Crystal & Space group & Case & Theory & Remark & Result \\
\hline
bare RuAl(110) & - & surface Ru atom (bonded to 6 Al and 4 Ru, and to Br of the adsorbate; 0.1 Å above the adsorbate-free surface's top heavy atom; one of 2 alike) beside intact adsorbed SiBr4, coverage 1.00 per nm² & r²SCAN+rVV10 & at best metastable, as a reacted form is lower & distance from Ru to its nearest bonded Al neighbour 2.58 Å; maximum bond distance r$_{max}$(Ru–Al) 2.63 Å; d$_{min}$(Ru–Ru) 2.95 Å; Ru-Ru bond length (max) 3.07 Å; Ru(surface)-Br(adsorbate) bond distance 2.65 Å \\
Si at the Σ5 (210)[001] symmetric tilt grain boundary of Ir (fcc) & - & substituting for Ir, 3.03 solute atoms per nm² & DFT-r2SCAN & - & closest Si-Ir approach 2.33 Å; Bader partial charge on the Si solute 1.40 e; grain boundary expansion relative to the clean boundary, measured along the boundary normal -0.13 Å \\
the aqueous conversion of [Zr(SO3)(OH)2(H2O)4] (dodecahedral, singlet, ligand bound by 2 O) to [Zr(SO3)(OH)2(H2O)3] (pentagonal bipyramidal, singlet, ligand bound by 2 O) & - & balanced by liquid water; ligand, in any protonation state: sulfite & ωB97M-V/SMD//B3LYP-D4 with 12 explicit outer waters and a learned potential's vibrations & not checked against measurements; unsure by about 10 kJ/mol & ΔG° at 25 °C 8.0 kJ/mol \\
the gas-phase ion-pair formation e⁻ + 1,3-C4F6 → CF2CFCCF2⁺ + F⁻ + e⁻ & - & parent molecule: hexafluoro-1,3-butadiene & ωB97M-V//ωB97X-D3(BJ) & not checked against measurements & 0 K thermochemical threshold energy 9.58 eV \\
C & Fd-3m & ordered alloy with Sn on 1 of 16 C sites, neutral C15Sn cell of symmetry F-43m & RPBE & - & lattice constant a$_{avg}$ expressed for the parent unit cell 3.847 Å \\
amorphous InGaZnO$_{4}$ (a-InGaZnO$_{4}$) & - & O atom (bonded to 2 In and 1 Ga; to 2 In and 2 Ga without the defect; 3.50 Å from the defect) at interstitial H (charge +1; as a hydroxyl; nearest metals Zn at 2.3 Å, Zn at 2.4 Å, Zn at 2.5 Å, In at 2.5 Å and In at 2.7 Å) & DFT-r2SCAN & not checked against measurements; a learned potential made the glass; without the cell's charged background, about 0.2 eV higher per unit of positive charge; with the core hole its sign may differ & initial-state O 1s core-level binding energy shift relative to the O average in the defect-free film 0.19 eV; initial-state O 1s core-level binding energy shift relative to the same atom in the defect-free structure 0.04 eV \\
monoclinic HfO$_{2}$ & P2$_{1}$/c & Va$_{Hf}$–Va$_{O}$ complex, charge -1, spin 1/2, on the O site with 3 Hf at a mean 2.08 Å, about C1 symmetry, nucleus: Hf with 7 O at 2.01 to 2.26 Å, 2.12 Å from the atom with the most spin & PBEsol on HSE06 geometries & this charge is never the stable one & ∫(ρ↑ − ρ↓) dV over the atom's Voronoi cell -0.009 electrons \\
(101) surface of α-cristobalite SiO$_{2}$ with 4.9 F/nm² & - & ligand transfer F* + SiCl(CH3)3 → Cl* + SiF(CH3)3, which hands Cl to a top Si atom (originally bonded to 3 O and 1 F), 1.63 nm² cell & r²SCAN+rVV10 & - & ΔZPE of activation from the adsorbed state 0.00 eV; ZPE(TS) − ZPE(separated reactants) 0.02 eV; ΔZPE of adsorption before reaction 0.03 eV; difference in zero-point vibrational energy between the separated products and the separated reactants -0.01 eV \\